Calculated properties

Q: What does SevenNet-l3i5 (machine-learned potential) give for MgZn4Se2Te3 (No. 160) (-1% [1-100] uniaxial strain) (remark: without LO-TO splitting)?
A: The highest zone-center phonon is 264 cm⁻¹.

Task: estimate the r²SCAN result for cesium potassium silver antimonide (Cs3K2AgSb2) (No. 166) (-4.5% equibiaxial strain in (0001)) (remark: without LO-TO splitting).
Answer: highest zone-center phonon 173 cm⁻¹

Task: estimate the PBEsol result for gallium tin oxide (Ga4SnO8) (No. 12) (remark: without LO-TO splitting).
Answer: highest zone-center phonon 748 cm⁻¹

Task: estimate the HSE06 result for SrRh2B2N (No. 139) (remark: without LO-TO splitting).
Answer: highest zone-center phonon 1191 cm⁻¹

Q: What does MACE-MPA-0 (machine-learned potential) give for TaVMn4Ga2 intermetallic (No. 139) (remark: without LO-TO splitting)?
A: The highest zone-center phonon is 269 cm⁻¹.

Q: What does r²SCAN give for IrCuZnSn intermetallic (No. 119) (remark: without LO-TO splitting)?
A: The highest zone-center phonon is 195 cm⁻¹.

Q: What does r²SCAN give for Be2Cd2STe3 (No. 25) (constrained to the Be2Hg2STe3 lattice) (remark: without LO-TO splitting)?
A: The highest zone-center phonon is 488 cm⁻¹.

Task: estimate the rVV10 result for Fe2BiNbO6 (R3) (remark: without LO-TO splitting).
Answer: highest zone-center phonon 622 cm⁻¹

Q: What does r²SCAN give for LaSF (P63/mmc) (remark: without LO-TO splitting)?
A: The highest zone-center phonon is 330 cm⁻¹.

Task: estimate the LDA result for Sc2IrCu (Fm-3m) (remark: without LO-TO splitting).
Answer: highest zone-center phonon 280 cm⁻¹

Q: What does r2SCAN+D3(BJ)-ATM give for lithium scandium gallium sulfide (Li2ScGaS4) (No. 82) (remark: without LO-TO splitting)?
A: The highest zone-center phonon is 374 cm⁻¹.

Q: What does PBEsol give for AgAl3P2Se2 (P-4m2) (remark: without LO-TO splitting)?
A: The highest zone-center phonon is 445 cm⁻¹.

Q: What does MACE-MPA-0 (machine-learned potential) give for La2PdAgGe2 (P-6m2) (remark: without LO-TO splitting)?
A: The highest zone-center phonon is 179 cm⁻¹.

Task: estimate the MACE-MPA-0 (machine-learned potential) result for Cs2Y2S3Te (P3m1) (remark: without LO-TO splitting).
Answer: highest zone-center phonon 275 cm⁻¹

Q: What does PBEsol give for HfPd5Zn intermetallic (No. 123) (remark: without LO-TO splitting)?
A: The highest zone-center phonon is 248 cm⁻¹.

Q: What does PBEsol give for CdIn2SiN4 (No. 121) (remark: without LO-TO splitting)?
A: The highest zone-center phonon is 771 cm⁻¹.

Q: What does PET-OMAD-S (machine-learned potential) give for Pb3SnSTe3 (R3m) (+1% uniaxial strain along [0001]) (remark: without LO-TO splitting)?
A: The highest zone-center phonon is 181 cm⁻¹.

Task: estimate the PBEsol result for Zn2Ge2P2SbAs (No. 1) (under biaxial strain of +2.4% in the (001) plane, other dimensions fixed) (remark: without LO-TO splitting).
Answer: highest zone-center phonon 339 cm⁻¹

Task: estimate the PET-MAD-S 1.6 (machine-learned potential) result for rubidium cesium scandium telluride (RbCsSc2Te4) (No. 187) (remark: without LO-TO splitting).
Answer: highest zone-center phonon 254 cm⁻¹

Task: estimate the r²SCAN result for AgPdGa intermetallic (No. 187) (remark: without LO-TO splitting).
Answer: highest zone-center phonon 214 cm⁻¹

Q: What does MACE-MPA-0 (machine-learned potential) give for Ti2NiPdGa2 (P-6m2) (at 12 GPa) (remark: without LO-TO splitting)?
A: The highest zone-center phonon is 284 cm⁻¹.

Task: estimate the r²SCAN result for indium gallium aluminum antimonide (InGa3Al3Sb7) (No. 160) (remark: without LO-TO splitting).
Answer: highest zone-center phonon 327 cm⁻¹

Task: estimate the PET-OMat-S (machine-learned potential) result for WRu2Ni intermetallic (No. 139) (remark: without LO-TO splitting).
Answer: highest zone-center phonon 217 cm⁻¹

Task: estimate the SevenNet-l3i5 (machine-learned potential) result for TaVTi4Ga2 intermetallic (No. 139) (under biaxial strain of +2% in the (001) plane, other dimensions fixed) (remark: doubtful: it relaxed to a cell whose proportions differ from the given one's by over 8%; without LO-TO splitting).
Answer: highest zone-center phonon 254 cm⁻¹